compound; symmetry; method; result
MgZr6N; P-1, No. 2; r2SCAN; "elastic constant C11 134 GPa; elastic constant C12 41.6 GPa; elastic constant C13 51.7 GPa; elastic constant C22 164 GPa; elastic constant C23 52.3 GPa; elastic constant C33 182 GPa"
La6PTe5; C2/m, No. 12; r²SCAN+rVV10; elastic constant C46 23.4 GPa
PrP5; P2_1/m, No. 11; r2SCAN; "elastic constant C11 92.8 GPa; elastic constant C12 41.1 GPa; elastic constant C13 39.3 GPa; elastic constant C22 161 GPa; elastic constant C23 39.6 GPa; elastic constant C33 129 GPa"
LaAl; Pbcm, No. 57; r2SCAN; "elastic constant C11 111 GPa; elastic constant C12 39.9 GPa; elastic constant C13 22.2 GPa; elastic constant C22 110 GPa; elastic constant C23 30.5 GPa; elastic constant C33 92.5 GPa"